According to r2SCAN, CdPbGe2P4 in No. 82 (remark: doubtful: the cell and its end members may not have kept one structure) has a mixing enthalpy with respect to I-42d CdGeP2 and I-42d PbGeP2 of 72.12 meV per atom.